DFT results

compound, space group, theory, ε_2 at 3 eV excluding the intraband (Drude) term, ε_2 at 5 eV excluding the intraband (Drude) term
ZrTiCSb, P-3m1, r2SCAN, 13, 11